DFT results

Crystal, Symmetry, Case, Theory, Remark, Result
"bare NiSi(010), in the setting Pnma, whose b is the shortest axis", -, "surface Ni atom (bonded to 5 Si, and to Al of the adsorbate; 0.2 Å below the adsorbate-free surface's top heavy atom) beside intact adsorbed AlMe2(OiPr), coverage 0.44 per nm²", PBEsol ΔSCF on r2SCAN+rVV10 geometries, "its lab check passed, but had no case like this; the thin slab distorts; the surface is metastable, as it has a lower form; its calibration, in a metal, may not carry over; at best metastable, as a reacted form is lower", "Ni 2p3/2 binding energy (referenced to the Fermi level, calibrated to one measured line) 853.40 eV"
monoclinic HfO2, -, "Nb on the Hf site complexed with Sn on the Hf site (Nb_Hf–Sn_Hf), charge 0, spin 1/2, about C1 symmetry, nucleus: O with 3 Hf at 2.14 to 2.25 Å and 1 Sn at 2.21 Å, 4.0 Å from the atom with the most spin", HSE06, -, principal component of A(¹⁷O) with the smallest absolute value -4.04 MHz; ¹⁷O A-tensor eigenvalue of intermediate magnitude -4.29 MHz; ¹⁷O HFC principal value A_ii (greatest in magnitude) -6.40 MHz; core-polarization contribution to the ¹⁷O isotropic hyperfine coupling constant 0.53 MHz
amorphous oxide with a metal composition of In:Ga:Zn = 2:1:3, -, "In atom (neighbours O at 2.06, 2.09, 2.21, 2.36 and 2.41 Å; H at 1.86 Å; nearest metal Zn at 3.11 Å; 1.86 Å from the defect) at interstitial H (charge -1; as H on metal; nearest metals In at 1.9 Å, In at 2.5 Å, In at 2.5 Å, Zn at 2.5 Å and Ga at 2.7 Å)", r2SCAN ΔSCF, "not checked against measurements; a learned potential made the glass; usually not the lowest form at this charge; without the cell's charged background, about 0.2 eV higher per unit of positive charge", In 3d binding energy relative to the average for indium in the defect-free film -0.27 eV
"Pbcn-phase HfO2 with Ca and Mo substituting 3.12% and 3.12% of the cations, respectively", -, "0 GPa, Hf30CaMoO64 quasirandom supercell, single configuration", r²SCAN, not checked against measurements, shortest axis of the pseudocubic unit cell 4.908 Å; middle pseudocubic lattice parameter 5.227 Å; maximum pseudocubic lattice parameter 5.750 Å
amorphous In-Ga-Zn oxide (In:Ga:Zn = 2:3:1), -, "In atom (bonded to 4 O; to 5 O without the defect; 2.36 Å from the defect) at an O vacancy (charge 0; the missing O was bonded to 2 In, 1 Ga and 1 Zn; nearest metals Zn at 1.6 Å, Ga at 1.7 Å, In at 2.4 Å, In at 2.6 Å and In at 3.5 Å)", LAK on r2SCAN geometries, "such values missed their lab check, which had only other elements; a learned potential made the glass", ¹¹⁵In quadrupolar coupling constant C_Q -297 MHz
InGaZnO4, #10, "N on the O site complexed with N on the O site (N_O–N_O), Ga and Zn ordered in rows, charge -1, spin 1/2, on the O site with 2 Ga and 2 Zn at a mean 2.03 Å and the O site with 2 Ga and 2 Zn at a mean 2.03 Å, about C1 symmetry, nucleus: N with 2 Ga at 1.86 to 1.87 Å and 2 Zn at 1.94 to 2.07 Å, part of the defect, 3.32 Å from the atom with the most spin", DD-PBE0 on HSE06 geometries, -, isotropic hyperfine parameter A_iso of ¹⁴N -0.38 MHz; axial part b of the ¹⁴N hyperfine interaction (A∥ = a_iso + 2b) 0.27 MHz; ¹⁴N quadrupole coupling constant e²qQ/h -1.69 MHz; net spin within the atom's Voronoi cell 0.003 electrons
"polar orthorhombic Hf0.5Zr0.5O2 (Pca2₁) with C on 3.12% of anion sites, charge-compensated by vacancies on 3.12% of O sites", -, "fully relaxed at zero stress, one Hf16Zr16C2O60 special quasirandom structure, uniform switching path that exchanges the polar and spacer layers", LDA, not checked against measurements, "ΔE_sw (switching barrier) 53.2 meV per formula unit; relative energy of the reversed state (initial state = 0, dopants not redistributed) 43.5 meV per formula unit; half the switched polarization along c 49.3 μC/cm2"
amorphous In-Ga-Zn oxide (In:Ga:Zn = 2:2:1), -, "random O atom, defect-free", r2SCAN with a full core hole, such values missed their lab check; a learned potential made the glass, "O K-edge XANES onset at 0.25 Mb (mean of the 4 sites with 3 In and 1 Ga nearest neighbours, broadened by 1 eV, energy scale aligned to the measured ZnO peak) 531.79 eV; O K-edge XANES onset at 0.25 Mb (mean of the 6 sites with 3 In and 1 Zn nearest neighbours, broadened by 1 eV, energy scale aligned to the measured ZnO peak) 531.83 eV; O K-edge XANES onset at 0.25 Mb (mean of the 13 sites with 1 In and 2 Ga nearest neighbours, broadened by 1 eV, energy scale aligned to the measured ZnO peak) 532.38 eV; mean O K-edge absorption onset over the 3 sites bonded to 1 In, 2 Ga and 1 Zn (cross-section threshold 0.25 Mb, 1 eV broadening, calibrated to the measured ZnO peak) 532.45 eV; mean O K-edge absorption onset over the 8 sites bonded to 1 In, 1 Ga and 1 Zn (cross-section threshold 0.25 Mb, 1 eV broadening, calibrated to the measured ZnO peak) 531.76 eV; mean O K-edge absorption onset over the 3 sites bonded to 1 In, 1 Ga and 2 Zn (cross-section threshold 0.25 Mb, 1 eV broadening, calibrated to the measured ZnO peak) 532.47 eV"
anatase TiO2, -, "migration of the K interstitial, path: the lowest for long-range travel, charge +1", HSE06, not checked against measurements, "lowest principal value of the migration dipole tensor, P_saddle − ⟨P_ground⟩ with the ground state averaged over its orientations (positive when it dilates the lattice) -8.6 eV; intermediate principal value of the saddle-point elastic dipole tensor relative to the orientation-averaged ground state (positive = expansive) 1.7 eV; maximum eigenvalue of the elastic dipole difference P_saddle − ⟨P_gs⟩, with ⟨ ⟩ the average over orientations (positive = expansive) 21.3 eV"
Ga7AlAs8, #216, "Pt on the Ga site (Pt_Ga), ordered alloy, Wyckoff position 4a, coordinated by 4 As at an average distance of 2.46 Å", r²SCAN, -, QTAIM charge of the Pt atom with the defect in the 0 charge state -0.38 e; QTAIM charge of the Pt atom with the defect in the -1 charge state -0.40 e; QTAIM charge of the Pt atom with the defect in the -2 charge state -0.49 e
TaN, #187, "migration of the Ar interstitial, stable configuration: substitutional Ar on the N sublattice plus the ejected N atom", r2SCAN+rVV10 on rescaled r2SCAN geometries, "not checked against measurements; the small cell strains the interstitial, raising its energy; a lower, broken-up form of the interstitial isn't counted; the small cell strains the saddle, raising its energy; a lower path may have been missed; reaching this path from the most stable site may cost more", classical energy barrier to three-dimensional migration (no ZPE) 3.23 eV; energy barrier to diffusion in 3D with zero-point vibrational energy from r2SCAN 3.22 eV
pristine β-Si3N4(10-10), -, "C atom (in a molecule with no bond to the surface; bonded to 3 H and Ga; C-Ga 1.92 Å) of intact adsorbed GaMe3, adsorbed at a surface density of 0.76 × 10¹⁴ per cm²", r2SCAN ΔSCF on r2SCAN+rVV10 geometries, "not checked against measurements; partly dissociated, with a bond stretched by over 18%; at best metastable, as a reacted form is lower", ΔE_i of the C 1s level w.r.t. C bonded to 3 H and Ga in gaseous GaMe3 3.56 eV
entrance-channel complex of the protolysis VCl4(g) + (CH3)3CNH2(g) → V((CH3)3CNH)Cl3(g) + HCl(g), -, spin multiplicity 2, r2SCAN-D4//ωB97X-D3(BJ), not checked against measurements, ΔH(298 K) relative to separated reactants -64.9 kJ mol⁻¹
a-Al2O3 on a-InGaZnO4, -, "O atom (bonded to 1 H at 0.98 Å, 1 Ga at 1.92 Å and 2 In at 2.23 to 2.47 Å; bonded to the added H; 5.8 Å into the amorphous InGaZnO4 from the interface) at C on O's site with added H (charge +7; 4.6 Å into the amorphous InGaZnO4 from the interface) in a stack", r2SCAN ΔSCF on HSE06 geometries, atoms' shifts narrowly missed their lab check; one small model of the interface; includes a wider rearrangement of the stack; an unsure alignment; atoms move off their sites, change in the same atom's O 1s binding energy on introducing the defect 2.83 eV
Ga_Si near the interface of the SiO2-capped polar faces of Al0.25Ga0.75N, -, "3.7 Å into the amorphous SiO2 from interface 1, the metal face, (0001), of Al0.25Ga0.75N against SiO2, at a site bonded to 4 O, Fermi level at the VBM of Al0.25Ga0.75N, against α-Ga and Si", HSE06, one site in one model; a hybrid's energy for a metal is a doubtful reference; not checked against measurements, defect formation energy in charge state -1 5.83 eV
single-layer AgSbP2Se6 with the CuInP2S6 structure, -, uniform polarization reversal at fixed lattice, LDA, not checked against measurements, switching barrier 68.39 meV per 10-atom cell
glassy SiO2 of low density, -, "one CO2 molecule, at the migration bottleneck of one glass model, centred 2.91 Å from the nearest atom before gas insertion, tightest contact 2.93 Å from guest O to host O", PBE0-D3(BJ) on r2SCAN+rVV10 geometries, "not checked against measurements; the glass is a bond-switching model; one of the path's saddles is unconfirmed, so the barrier may be too low; the top is approximate, as no saddle converged", "percolation barrier for permeation through the glass, measured from the free gas -0.29 eV; diffusion energy barrier ΔE_diff (top of the easiest pathway through the glass, with the lowest-energy site as zero) 0.10 eV"
otherwise hydrogen-terminated Si(001) 2x1 surface, -, "reaction GeCl4(g) → GeCl3* + Cl* (dissociative adsorption) at neighbouring atoms of two dimers in one row (bare Si and bare Si), slab model with a 2.36 nm² lateral cell", transition-state theory on RPBE//r2SCAN+rVV10, r2SCAN+rVV10 missed its lab check on barriers; a lower path may exist, "log₁₀ of the rate of crossing the barrier from the gas, per free site, in s⁻¹, at p = 1 Torr and T = 400 °C -3.7; log₁₀ of the rate of crossing the barrier from the gas, per free site, in s⁻¹, at p = 1 Torr and T = 600 °C -2.4; log₁₀ of the rate of crossing the barrier from the gas, per free site, in s⁻¹, at p = 1 Torr and T = 800 °C -1.5; log₁₀ of the rate of crossing the barrier from the gas, per free site, in s⁻¹, at p = 1 Torr and T = 1000 °C -0.9"
an extra Ga atom in amorphous SiO2 with one OH group to six Si, -, "charge +3, Fermi level at mid-gap, mean over cells' lowest sites", PBEsol on r2SCAN geometries, not checked against measurements; the glass is a bond-switching model, solution energy referenced to bulk Ga 5.62 eV; solution energy (atomic Ga reference) 2.55 eV
Ta diffusion along the Σ3(112)[1-10] symmetric tilt GB in fcc Rh, -, -, PBEsol, the same calculation in r2SCAN missed its lab check, E_segr vs the solute in its ground-state site in bulk Rh (<0 = bound) -0.11 eV
CH3OH on Cl-precovered Ru(0001) (5.9 Cl/nm²), -, slab area 1.02 × 10⁻¹⁴ cm² per cell, r2SCAN+rVV10//rev-vdW-DF2, the same calculation in rev-vdW-DF2 missed its lab check on clean surfaces, energy of adsorption (negative = exothermic) -1.07 eV; ΔΔE_ads vs. clean surface (positive = weaker binding) -0.15 eV
HfZrO4, #7, "Ti on the Hf site (Ti_Hf), total magnetization (μB): 1 for q = -1, 2 for q = -2", r²SCAN, the host also self-traps holes; such energies were too low in their lab check, "E_em^vert (h⁺ capture, initial q = -2) 3.51 eV"
bilayer of GaSe-type GaInTe2 (Te-In-Ga-Te from the bottom) on GaSe-type GaInTe2 (Te-Ga-In-Te from the bottom) midway between AbbA BccB and AbbA CaaC stacking, -, "site letters run upward through the stack, cations lowercase and anions uppercase", LDA, not checked against measurements, ΔE vs. AbbA BccB stacking 23.83 meV per unit cell; interlayer gap Δz between the interfacial atomic planes 3.329 Å
non-crystalline Ga-Zn oxide of metal composition Ga:Zn = 1:5, -, "O atom (bonded to 4 Zn; 3.15 Å from the defect) at interstitial H (charge +1; as a hydroxyl; nearest metals Zn at 2.3 Å, Zn at 2.5 Å, Zn at 2.5 Å, Zn at 2.6 Å and Zn at 2.7 Å)", LAK on r2SCAN geometries, such values missed their lab check; a learned potential made the glass, ¹⁷O NMR quadrupolar coupling parameter C_Q -1.42 MHz